{"formula": "rhombohedral BaSr3Mg8", "sg": "R3m, No. 160", "xc": "r2SCAN", "mean Bader atomic volume of barium [Å3]": 33.7, "mean Bader atomic volume of strontium [Å3]": 24.9, "mean Bader atomic volume of magnesium [Å3]": 34.6}
{"formula": "triclinic C12H16N2OS", "sg": "P-1, No. 2", "xc": "r²SCAN+rVV10", "mean Bader atomic volume of carbon [Å3]": 9.4, "mean Bader atomic volume of hydrogen [Å3]": 6.3, "mean Bader atomic volume of oxygen [Å3]": 17.3, "mean Bader atomic volume of nitrogen [Å3]": 13.0, "mean Bader atomic volume of sulfur [Å3]": 32.1}
{"formula": "Tl2ScInBr6", "sg": "R-3", "xc": "r²SCAN+rVV10", "mean Bader atomic volume of thallium [Å3]": 35.0, "mean Bader atomic volume of scandium [Å3]": 10.3, "mean Bader atomic volume of indium [Å3]": 30.7, "mean Bader atomic volume of bromine [Å3]": 37.5}
{"formula": "tetragonal HfP2S8", "sg": "P-4n2, No. 118", "xc": "r²SCAN+rVV10", "mean Bader atomic volume of hafnium [Å3]": 11.9, "mean Bader atomic volume of phosphorus [Å3]": 9.9, "mean Bader atomic volume of sulfur [Å3]": 30.0}
{"formula": "Ba6P2SBr2", "sg": "C2/m", "xc": "r²SCAN+rVV10", "mean Bader atomic volume of barium [Å3]": 33.5, "mean Bader atomic volume of phosphorus [Å3]": 43.3, "mean Bader atomic volume of sulfur [Å3]": 37.9, "mean Bader atomic volume of bromine [Å3]": 42.2}
{"formula": "tetragonal Pd2HfSb", "sg": "P4/mmm, No. 123", "xc": "r2SCAN", "mean Bader atomic volume of palladium [Å3]": 19.4, "mean Bader atomic volume of hafnium [Å3]": 13.3, "mean Bader atomic volume of antimony [Å3]": 22.4}
{"formula": "monoclinic SrLa2RhO6", "sg": "P21/c, No. 14", "xc": "r2SCAN", "mean Bader atomic volume of strontium [Å3]": 15.3, "mean Bader atomic volume of lanthanum [Å3]": 18.8, "mean Bader atomic volume of rhodium [Å3]": 10.9, "mean Bader atomic volume of oxygen [Å3]": 13.5}
{"formula": "tetragonal Y5RuAg4", "sg": "P4/mmm, No. 123", "xc": "r2SCAN", "mean Bader atomic volume of yttrium [Å3]": 16.6, "mean Bader atomic volume of ruthenium [Å3]": 28.4, "mean Bader atomic volume of silver [Å3]": 29.5}
{"formula": "tetragonal Sr2MgZn3Al4", "sg": "P-4m2, No. 115", "xc": "r2SCAN", "mean Bader atomic volume of strontium [Å3]": 19.6, "mean Bader atomic volume of magnesium [Å3]": 7.8, "mean Bader atomic volume of zinc [Å3]": 26.4, "mean Bader atomic volume of aluminum [Å3]": 22.6}
{"formula": "SrRuIrSi2", "sg": "I-4m2", "xc": "r2SCAN", "mean Bader atomic volume of strontium [Å3]": 17.1, "mean Bader atomic volume of ruthenium [Å3]": 19.9, "mean Bader atomic volume of iridium [Å3]": 23.8, "mean Bader atomic volume of silicon [Å3]": 14.8}
{"formula": "orthorhombic Y2RuAuGa4", "sg": "Amm2, No. 38", "xc": "r2SCAN", "mean Bader atomic volume of yttrium [Å3]": 15.4, "mean Bader atomic volume of ruthenium [Å3]": 22.3, "mean Bader atomic volume of gold [Å3]": 24.5, "mean Bader atomic volume of gallium [Å3]": 17.9}
{"formula": "rhombohedral Na2YInBr6", "sg": "R3, No. 146", "xc": "r²SCAN+rVV10", "mean Bader atomic volume of sodium [Å3]": 9.6, "mean Bader atomic volume of yttrium [Å3]": 14.9, "mean Bader atomic volume of indium [Å3]": 31.8, "mean Bader atomic volume of bromine [Å3]": 41.9}
{"formula": "tetragonal YTiZn2", "sg": "P4/mmm, No. 123", "xc": "r2SCAN", "mean Bader atomic volume of yttrium [Å3]": 17.0, "mean Bader atomic volume of titanium [Å3]": 13.3, "mean Bader atomic volume of zinc [Å3]": 22.4}
{"formula": "ScMnCu4", "sg": "F-43m", "xc": "r2SCAN", "mean Bader atomic volume of scandium [Å3]": 10.9, "mean Bader atomic volume of manganese [Å3]": 14.5, "mean Bader atomic volume of copper [Å3]": 14.4}
{"formula": "rhombohedral Cs6CdF8", "sg": "R-3, No. 148", "xc": "r2SCAN", "mean Bader atomic volume of cesium [Å3]": 34.1, "mean Bader atomic volume of cadmium [Å3]": 14.3, "mean Bader atomic volume of fluorine [Å3]": 17.1}
{"formula": "orthorhombic Dy3ReO7", "sg": "C2221, No. 20", "xc": "r2SCAN", "mean Bader atomic volume of dysprosium [Å3]": 13.4, "mean Bader atomic volume of rhenium [Å3]": 10.7, "mean Bader atomic volume of oxygen [Å3]": 13.3}